Within r2SCAN+rVV10, the VN/Al0.67Sc0.33N/VN stack in short circuit ((0001)-oriented wurtzite film, N-terminated (111) electrodes) (thickness: 8 cation planes, alloy ordering: zigzag chains of the minority cation, electrodes: B1 VN strained to the film, model: abrupt, single-domain, interface: the one P points away from) (remark: not checked against measurements; an electrode reconstructed) is found to have an area density of N···N contacts spanning the film–electrode interface of 3.6 per nm², a shortest interatomic distance between nitrogen in the film and nitrogen in the electrode of 1.44 Å, a d_avg for N_film–N_electrode contacts of 1.44 Å, an areal density of N(film)–V(electrode) contacts of 3.6 per nm², a shortest distance from a film nitrogen atom to an electrode vanadium atom of 1.80 Å and an average N(film)–V(electrode) contact distance of 1.80 Å. a short-circuited WN(0001)/Al0.67Sc0.33N(0001)/WN(0001) capacitor with a wurtzite film and N-terminated electrodes (8 cation planes thick, ordered alloy with zigzag chains of the rarer cation, NiAs-type WN strained to fit the film, abrupt single-domain model, at the interface that the polarization points away from) was studied in r2SCAN+rVV10 (remark: not checked against measurements; an electrode reconstructed), where its area density of N···N contacts spanning the film–electrode interface equals 7.2 per nm², its shortest interatomic distance between nitrogen in the film and nitrogen in the electrode equals 1.43 Å, its d_avg for N_film–N_electrode contacts equals 1.43 Å, its areal density of Sc(film)–N(electrode) contacts equals 3.6 per nm², its shortest distance from a film scandium atom to an electrode nitrogen atom equals 2.16 Å and its average Sc(film)–N(electrode) contact distance equals 2.16 Å.